Computed values

Compound; Space group; Functional; Remark; Result
AuSb2S2; No. 11; HSE06 + SOC; -; "Seebeck coefficient along the most conductive principal axis at 300 K without doping -1 μV K⁻¹; Seebeck coefficient along the most conductive principal axis at 600 K without doping -2 μV K⁻¹; Seebeck coefficient along the most conductive principal axis at 900 K without doping -2 μV K⁻¹; 300 K undoped thermopower along the axis of second-highest σ 18 μV K⁻¹; 600 K undoped thermopower along the axis of second-highest σ 31 μV K⁻¹; 900 K undoped thermopower along the axis of second-highest σ 41 μV K⁻¹"
anti-K2NiF4-type Ca4Bi2O; -; r²SCAN + SOC; The undoped crystal's own electrons and holes change the coefficient by 10 μV/K or more up to 10¹⁸ per cm³ at 900 K, and the second set's often at heavier doping and lower temperature too. Those values hang on the gap, and on giving electrons and holes the same relaxation time. r2SCAN usually makes a gap too narrow. HSE06 gives these bands a gap of 0.87 eV; "intrinsic Seebeck coefficient at 300 K -46 μV K⁻¹; intrinsic Seebeck coefficient at 600 K -2 μV K⁻¹; intrinsic Seebeck coefficient at 900 K 10 μV K⁻¹"
SrYCuTe3; No. 63; r²SCAN + SOC; The undoped crystal's own electrons and holes change the coefficient by 10 μV/K or more up to 10¹⁹ per cm³ at 900 K, and the second set's often at heavier doping and lower temperature too. Those values hang on the gap, and on giving electrons and holes the same relaxation time. r2SCAN usually makes a gap too narrow. HSE06 gives these bands a gap of 0.97 eV; Seebeck coefficient along c at zero doping and T = 300 K 573 μV K⁻¹
CuTe2Br; P21/c; r²SCAN + SOC; The undoped crystal's own electrons and holes change the coefficient by 10 μV/K or more up to 10¹⁸ per cm³ at 600 K and up to 10²⁰ at 900 K, and the second set's often at heavier doping and lower temperature too. Those values, of which some even have their sign reversed, hang on the gap, and on giving electrons and holes the same relaxation time. r2SCAN usually makes a gap too narrow. HSE06 gives these bands a gap of 1.25 eV; thermoelectric power of the undoped crystal along its least conducting principal axis at 900 K 74 μV K⁻¹
Bi3InO7; No. 20; r²SCAN + SOC; The undoped crystal's own electrons and holes change the coefficient by 10 μV/K or more up to 10¹⁹ per cm³ at 300 K, up to 10²⁰ at 600 K and up to 10²¹ at 900 K, and the second set's often at heavier doping and lower temperature too. Those values hang on the gap, and on giving electrons and holes the same relaxation time. r2SCAN usually makes a gap too narrow. HSE06 gives these bands a gap of 0.39 eV; "Seebeck coefficient Sa of the undoped material at 300 K -301 μV K⁻¹; Seebeck coefficient Sa of the undoped material at 600 K -121 μV K⁻¹; intrinsic b-axis thermopower at 300 K -50 μV K⁻¹"
tetradymite-type Sb2Te2Se; -; HSE06 + SOC; -; "intrinsic Seebeck coefficient at 600 K -21 μV K⁻¹; intrinsic Seebeck coefficient at 900 K -3 μV K⁻¹"
LaS2; Pnma; HSE06 + SOC; -; intrinsic Seebeck coefficient at 600 K -351 μV K⁻¹
WMo2Te6; No. 156; r²SCAN + SOC; The undoped crystal's own electrons and holes change the coefficient by 10 μV/K or more up to 10¹⁸ per cm³ at 600 K and up to 10¹⁹ at 900 K, and the second set's often at heavier doping and lower temperature too. Those values hang on the gap, and on giving electrons and holes the same relaxation time. r2SCAN usually makes a gap too narrow. HSE06 gives these bands a gap of 0.87 eV; "intrinsic Seebeck coefficient at 300 K 93 μV K⁻¹; intrinsic Seebeck coefficient at 900 K -19 μV K⁻¹"
KCuZrS3; No. 63; r²SCAN + SOC; The undoped crystal's own electrons and holes change the coefficient by 10 μV/K or more up to 10¹⁹ per cm³ at 900 K, and the second set's often at heavier doping and lower temperature too. Those values hang on the gap, and on giving electrons and holes the same relaxation time. r2SCAN usually makes a gap too narrow. HSE06 gives these bands a gap of 1.49 eV; intrinsic Seebeck coefficient at 900 K 3 μV K⁻¹
Nb3TeCl7; No. 164; r²SCAN + SOC; "The undoped crystal's own electrons and holes change the coefficient by 10 μV/K or more up to 10¹⁸ per cm³ at 600 K and up to 10²⁰ at 900 K, and the second set's often at heavier doping and lower temperature too. Those values, of which some even have their sign reversed, hang on the gap, and on giving electrons and holes the same relaxation time. r2SCAN usually makes a gap too narrow. HSE06 gives these bands a gap of 1.57 eV; The holes are so heavy that they may hop rather than move in bands, which the calculation assumes"; intrinsic Seebeck coefficient at 600 K -140 μV K⁻¹
AgCu2VSe4; P-42m; HSE06 + SOC; -; intrinsic Seebeck coefficient at 900 K 703 μV K⁻¹
α-NaSbS2; -; r²SCAN + SOC; -; "Seebeck coefficient along the most conductive principal axis at 600 K without doping -81 μV K⁻¹; 600 K undoped thermopower along the axis of second-highest σ -189 μV K⁻¹"
GeSb4S7; No. 11; r²SCAN + SOC; The undoped crystal's own electrons and holes change the coefficient by 10 μV/K or more up to 10¹⁸ per cm³ at 900 K, and the second set's often at heavier doping and lower temperature too. Those values hang on the gap, and on giving electrons and holes the same relaxation time. r2SCAN usually makes a gap too narrow. HSE06 gives these bands a gap of 1.58 eV; 900 K undoped thermopower along the axis of second-highest σ 23 μV K⁻¹
Bi2Ge2Se5; No. 164; r²SCAN + SOC; The undoped crystal's own electrons and holes change the coefficient by 10 μV/K or more up to 10¹⁹ per cm³ at 600 K and up to 10²⁰ at 900 K, and the second set's often at heavier doping and lower temperature too. Those values hang on the gap, and on giving electrons and holes the same relaxation time. r2SCAN usually makes a gap too narrow. HSE06 gives these bands a gap of 0.39 eV; intrinsic Seebeck coefficient at 300 K 34 μV K⁻¹
Ba3Cd2Sb4; No. 12; HSE06 + SOC; -; 300 K undoped thermopower along the axis of second-highest σ -6 μV K⁻¹
Sc2O2Se; No. 194; HSE06 + SOC; -; "Seebeck coefficient Sa of the undoped material at 900 K 228 μV K⁻¹; Seebeck coefficient along c at zero doping and T = 900 K -1020 μV K⁻¹"